DFT results

r²SCAN predicts that 4H-strontium manganese trioxide (P63/mmc) has a formation energy from the elements of -2.6 eV per atom.
r2SCAN+rVV10 gives orthorhombic La-Bi compound LaBi2 (Pnma) a net magnetization of 0.0 μB per atom.
r2SCAN+rVV10 gives tetragonal barium bismuth oxide (I4/m) a net magnetization of 0.0 μB per atom.
r2SCAN+rVV10 predicts that orthorhombic KTa2NbO8 (potassium tantalum niobium oxide) (Cmcm) has a bulk modulus B0 of 73 GPa.
r²SCAN gives monoclinic Li2NiAl2O5 (lithium nickel aluminum oxide) (Cm) a G-modulus of 124 GPa and a Young's modulus of 301 GPa.
GGA-PBE gives hexagonal Cs-Sr-Sn compound Cs2SrSn4 (P63mc) a ρ of 4.82 g cm⁻³, an E_compound − E_competing phases of 52 meV/atom and a cohesive energy of 2.60 eV per atom.
r²SCAN gives rhombohedral SrBeSi2N4 (R3) a net magnetization of 0.0 μB per atom.
r²SCAN predicts that orthorhombic Na-Tl-Bi compound Na3Tl4Bi3 (Cmmm) has a theoretical band-gap energy of 0.0 eV.
GGA-PBE gives Mg2In5Ga (P4/mmm) a mean atomic volume of 25 A^3/atom.
HSE predicts that cubic Cs2CuIrBr6 (cesium copper iridium bromide) (Fm-3m) has a theoretical minimum direct band gap of 1.39 eV.
r²SCAN gives MgAl3SiN5 (P1) a formation energy from the elements of -1.5 eV per atom.
GGA-PBE predicts that hexagonal TaCo3B2 (tantalum cobalt boride) (P6/mmm) has a G-modulus of 167 GPa and a Young's modulus of 419 GPa.
HSE06 under pressure (with r2SCAN's cells and pressures) gives tetragonal CsAuI3 (I4/mmm) a dE_g/d(ln V) (HSE06) of 4.72 eV and a dE_g/d ln V of the lowest direct gap (HSE06) of 4.48 eV.
r²SCAN predicts that Li4ZrO4 (Cmcm) (element: Li) has an Eb of the most loosely bound Li atom of 4.65 eV, a voltage to remove the most loosely bound lithium atom of 4.65 V, a negative of the relaxation volume of the lowest-energy Li vacancy of -2.0 Å3 and a ΔM_tot of the cell on removal of one Li atom of 1 μ_B.
GGA-PBE predicts that trigonal NaBaScBr6 (sodium barium scandium bromide) (P-31c) has a net magnetization of 0.0 μB per atom.
r²SCAN gives tetragonal PrMg2PdGe (praseodymium magnesium palladium germanide) (I4/mmm) (remark: 4f moments left out) a maximum on-site magnetic moment of 0.09 μ_B, a magnetisation μ0M of 0.02 T, an abs(P(EF)) of 13 % and an energy gain of the FM state over the most stable alternative spin configuration of 6 meV per magnetic atom.